DFT results

crystal & symmetry & case & theory & remark & result \\
\hline
Na$_{2}$LuMoO$_{8}$P & Ibca, orthorhombic & Mg dopant on a Na site & hybrid DFT (HSE06) & further charges may be stable & (0/+) level relative to the valence band maximum 4.42 eV; donor ionization energy (0/+) 1.29 eV \\
Ti$_{3}$Pb$_{2}$O$_{8}$ & C2/m, monoclinic & Ti-site vacancy, Wyckoff site 4h, x = 0, y = 0.26, z = 0.5, growth conditions giving the lowest defect formation energy & r²SCAN+rVV10 with HSE06 band edges & further charges may be stable & E$_{f}$(q = -4, E$_{F}$ = E$_{VBM}$) 5.55 eV \\